{"formula": "bare W(110) surface", "case": "ordered monolayer of the phosphonic acid C11H25O3P (R-PO(OH)2 → RPO3H* + ½ H2, R = undecyl), packing density 4.72 molecules/nm², 1 per supercell", "xc": "optB88-vdW on rev-vdW-DF2 geometries", "remark": "this kind of calculation missed its lab check; such changes were mostly too negative; noisy by about 0.05 eV", "work function change upon coating [eV]": -3.05}